Crystal, Space group, System, Functional, Remark, Result
tetragonal Cu3AgPt, I4mm, -, TM, -, density of electronic states g(E) within roughly 0.4 eV on either side of the Fermi level 0.413 states/eV per atom
triclinic InSb2Se(010), P-1, 7.0 Å thick, MS-PBEl, -, computed minimum vertical band gap 1.115 eV
monoclinic Ga2Cu3Ca2, C2/m, "Sn substituting for Ga (SnGa), substitution level 1/8", hybrid DFT (HSE06), doubtful: it includes the strain energy of another functional's geometry, energy of substitution 0.0 eV
β-iron disilicide, -, "Ti substituting for Fe (TiFe) (site 2 of 2), substitution level 1/8", r2SCAN+rVV10, -, energy of substitution 2.0 eV
cubic PtRb2H6, Fm-3m, -, rVV10, doubtful: it includes the strain energy of another functional's geometry, heat of formation -0.4 eV atom⁻¹
monoclinic Zn7MgS5Se3, Cm, "neutral Zn-site vacancy (VZn) (site 1 of 7), pure-element reservoirs, 32-atom supercell", MACE-MPA-0 (machine-learned potential), -, defect formation enthalpy ΔHf 3.3 eV
Ta4W4Mo3, C2/m, -, hybrid DFT (HSE06), -, density of electronic states g(E) within roughly 0.4 eV on either side of the Fermi level 0.446 states/eV per atom
tetragonal CoLaBN(100), P4/nmm, 5.5 Å thick, MACE-MPA-0 (machine-learned potential), -, surface energy per unit area 1.8 J m⁻²